{"compound": "beta-Ga2O3", "space_group": "C2/m", "system": "P on Ga's site, on the 4i site with 4 O neighbours at a mean 1.85 Å", "method": "DD-RSH-CAM + a hydrogenic model with r²SCAN's band mass", "remark": "the host's gap may be too wide", "(+1/+2) CTL above the VBM [eV]": 5.62, "(+1/+2) CTL below the CBM [eV]": 0.12, "(0/+1) CTL above the VBM [eV]": 5.71, "(0/+1) CTL below the CBM [eV]": 0.03}
{"compound": "hexagonal gallium nitride", "system": "Na_{Ga} center, total magnetic moment 3 μB for q = +1 and 2 μB for q = 0", "method": "HSE06 hybrid DFT", "remark": "the spin is unsure", "(0/+1) CTL above the VBM [eV]": 0.45, "(0/+1) CTL below the CBM [eV]": 2.77}
{"compound": "wurtzite zinc oxide", "system": "Ag_{Zn} center, total magnetic moment 1 μB for q = 0 and 0 μB for q = -1", "method": "r2SCAN meta-GGA", "remark": "this method missed its lab check", "(-1/0) CTL above the VBM [eV]": 0.51, "(-1/0) CTL below the CBM [eV]": 0.75, "measured": "ZnO (P63mc): defect level above the valence band = 0.2 eV (for Ag, acceptor, photoluminescence), defect level below the conduction band = 0.23 eV (for Ag, acceptor, Zn site)"}
{"compound": "single Li impurity in porous organosilicate glass (SiCOH) with methyl groups numbering two-thirds of the Si atoms", "system": "most stable site in each amorphous cell, cell-averaged", "method": "PBEsol on r²SCAN geometries", "remark": "not checked against measurements; the glass is a bond-switching model", "(0/+1) CTL above the VBM [eV]": 5.19}